- Sr2NiWO6 in I4/m, (100) surface, 11.2 Å film: DFT (PBE) (remark: not the ground state) magnetic moment per atom 0.2 μ_B/atom
- Li2CdPb in Fm-3m, In substituting for Cd, 1 in 8: r2SCAN meta-GGA ΔE_sub -0.2 eV